First-principles data

When S on O's site in α-Al2O3 (R-3c) (net spin 1 μB at charge +3 and 0 μB at charge +2, in a metastable form at charge +2) is calculated with HISS (remark: it has rearranged away from the named sites; one charge is never the lowest (negative U); this method missed its lab check), the transition level above valence band (+3/+2) is 2.35 eV and the transition level below conduction band (+3/+2) is 7.09 eV.
We ran r²SCAN on Sc on Hf's site next to Si on Hf's site in monoclinic HfO2 (P21/c) (charge -1, C1 symmetry, atom: the defect's Si, with 4 O as neighbours) and found that its single-atom (Einstein) wavenumber (stiffest axis, with all other atoms held) is 629 cm-1, its single-atom (Einstein) wavenumber (middle axis, with all other atoms held) is 590 cm-1 and its single-atom (Einstein) wavenumber (softest axis, with all other atoms held) is 521 cm-1.
When the ionization of neutral AlF3(H2O)3 in water yielding the AlF3(OH)⁻ anion, H⁺ and 2 H2O is calculated with LC-ωPBE-D3(BJ)/SMD//B3LYP-D4 with no outer waters and a literature proton hydration energy (remark: the same calculation in ωB97M-V/SMD missed its lab check; the method's mean absolute error on like measurements is 4.1 log units), the pKa at 25 °C is 0.6.
We ran HSE06 on r2SCAN geometries on a Ga atom (bonded to 4 O at 1.81 to 1.90 Å) in a-In–Ga–Zn–O with cation ratio In:Ga:Zn = 1:3:6 (non-defective cell, melt-quench realization 4) (remark: such values missed their lab check; a learned potential made the glass) and found that its quadrupole coupling C_Q of ⁷¹Ga is -15.1 MHz.
We ran ωB97M-V//r2SCAN+rVV10 on an inhibitor layer of 3-hexyne (bound by hexyne + H* → C6H11*) on amorphous TiO2 with 4.1 OH per 100 Å² of surface (1.46 nm² supercell) (remark: r2SCAN+rVV10 missed its lab check on layers' densities and losses; one patch of a glass that a learned potential made; sensitive to the site) and found that its saturation coverage (until sites run out or further molecules gain over 0.7 eV less than the first) is 3.4 molecules per nm².
When Br on S's site in 2H-WS2 (P63/mmc) (in the growth that favours it most, with chemical potentials relative to the elements of -1.08 eV for Br and -1.37 eV for S) is calculated with r2SCAN+rVV10 with HSE06 band edges (remark: not checked against measurements), the formation energy with Fermi level at valence band top (charge +1) is 0.85 eV, the formation energy with Fermi level at valence band top (charge 0) is 2.00 eV and the formation energy with Fermi level in mid gap is 1.64 eV.
We ran r2SCAN+rVV10 on Y on the Hf sublattice at the 180° domain boundary on (100) in polar orthorhombic HfO2 (Pca2_1, No. 29) (tetragonal order retained and polar layers in registry across the DW, defect charge -1, site (0.5, 0, 0.5) of the nonpolar reference cell, 1 defect/51 Å² of DW) and found that its shortest bond of Y (at its best place at the wall) is 2.15 Å, its Bader charge of Y (at its best place at the wall) is 2.25 e, its shortest bond of Y (in its preferred domain) is 2.14 Å and its Bader charge of Y (in its preferred domain) is 2.24 e.
We ran LDA on r2SCAN+rVV10 geometries on a 180° domain wall on the (100) plane of Pca2_1 ZrO2 (with the tetragonal pattern reversed and the polar layers in register, at -2% biaxial strain across the polar axis) (remark: not checked against measurements) and found that its wall energy is 145.4 mJ/m² and its barrier for the whole wall to move one step (with oxygen crossing the cation plane) is 52.6 mJ/m².